{"compound": "AlCu7", "space_group": "Fm-3m, no. 225", "system": "Va_{Cu}[0] (next to 2 Al and 10 Cu), 32-atom cell, Cu-rich", "method": "MS-B86bl", "remark": "doubtful: it includes the strain energy of another functional's geometry", "defect formation enthalpy ΔHf [eV]": 1.21}
{"compound": "Ba3Cu2Mg2Sb4", "space_group": "P-3m1, no. 164", "system": "Va_{Cu}[0], 44-atom cell, from the pure elements", "method": "hybrid DFT (HSE06)", "remark": "doubtful: it includes the strain energy of another functional's geometry", "defect formation enthalpy ΔHf [eV]": 0.81}
{"compound": "Ge3NiPd4Pt", "space_group": "P1, no. 1", "system": "Va_{Ge}[0] (site 1 of 3), 27-atom cell, from the pure elements", "method": "SevenNet-0 (machine-learned potential)", "defect formation enthalpy ΔHf [eV]": 1.51}
{"compound": "Al9SrY2", "space_group": "R-3m, no. 166", "system": "Va_{Sr}[0], 48-atom cell, from the pure elements", "method": "DFT (LDA)", "remark": "doubtful: it includes the strain energy of another functional's geometry", "defect formation enthalpy ΔHf [eV]": 2.30}
{"compound": "AlCu2Ta", "space_group": "P4mm, no. 99", "system": "Al_{Ta}[0], 32-atom cell, from the pure elements", "method": "DFT (LDA)", "remark": "doubtful: it includes the strain energy of another functional's geometry", "defect formation enthalpy ΔHf [eV]": 0.11}
{"compound": "C2HfN2Ti3", "space_group": "R-3m, no. 166", "system": "O_{i}[0], 32-atom cell, from the pure elements", "method": "r²SCAN+D3(BJ)", "defect formation enthalpy ΔHf [eV]": 2.08}
{"compound": "Al4Ge2Mg2Rh", "space_group": "C2/m, no. 12", "system": "Va_{Al}[0], 36-atom cell, from the pure elements", "method": "MS-PBEl", "remark": "doubtful: it includes the strain energy of another functional's geometry", "defect formation enthalpy ΔHf [eV]": 1.25}
{"compound": "CInScTi2", "space_group": "P4/mmm, no. 123", "system": "Va_{In}[0], 30-atom cell, from the pure elements", "method": "DFT (PBEsol)", "defect formation enthalpy ΔHf [eV]": 4.11}
{"compound": "Ag4Ca3Mg7", "space_group": "C2/m, no. 12", "system": "Va_{Ca}[0] (14-fold site), 42-atom cell, from the pure elements", "method": "DFT (PBEsol)", "defect formation enthalpy ΔHf [eV]": 1.92}
{"compound": "SrFeCr2O8", "space_group": "P-3m1", "system": "neutral O vacancy (1-fold site), 36-atom cell, from the pure elements", "method": "hybrid DFT (HSE06)", "remark": "doubtful: it includes the strain energy of another functional's geometry", "defect formation enthalpy ΔHf [eV]": 1.63}
{"compound": "CuNiPd4Sn2", "space_group": "Pmmm, no. 47", "system": "Pd_{Sn}[0], 32-atom cell, from the pure elements", "method": "vdW-DF2", "remark": "doubtful: it includes the strain energy of another functional's geometry", "defect formation enthalpy ΔHf [eV]": -0.37}
{"compound": "TiMoN", "space_group": "P4/nmm", "system": "neutral N vacancy, 24-atom cell, from the pure elements", "method": "PET-OMAD-S (machine-learned potential)", "defect formation enthalpy ΔHf [eV]": 3.24}
{"compound": "Al3Ga2In3P8", "space_group": "Pm, no. 6", "system": "O_{i}[0], 32-atom cell, from the pure elements", "method": "DFT (LDA)", "remark": "doubtful: it includes the strain energy of another functional's geometry", "defect formation enthalpy ΔHf [eV]": -2.49}
{"compound": "AgAu2Mg2Sc2Zn", "space_group": "P-4m2, no. 115", "system": "Va_{Au}[0] (site 2 of 2), 32-atom cell, from the pure elements", "method": "mBEEF", "remark": "doubtful: it includes the strain energy of another functional's geometry", "defect formation enthalpy ΔHf [eV]": 2.58}
{"compound": "B6Fe3Ni20", "space_group": "Fm-3m, no. 225", "system": "Va_{Ni}[0] (3-fold site), 29-atom cell, from the pure elements", "method": "r²SCAN-L", "remark": "doubtful: it includes the strain energy of another functional's geometry", "defect formation enthalpy ΔHf [eV]": 1.57}
{"compound": "As3Ga2In", "space_group": "P1, no. 1", "system": "Ga_{i}[0], 36-atom cell, from the pure elements", "method": "r²SCAN+SOC", "remark": "doubtful: it includes the strain energy of another functional's geometry", "defect formation enthalpy ΔHf [eV]": 2.87}